Calculated properties

Within rev-vdW-DF2, C₂H₂ on CH₃C-precovered Rh(111) (4.0 CH₃C/nm²) (1.01 nm² cell) is found to have a minimum adsorbate–surface C–Rh distance of 2.00 Å, an internal C-H bond length of the adsorbate of 1.10 Å and a length of the C–C bond in the adsorbed state of 1.39 Å.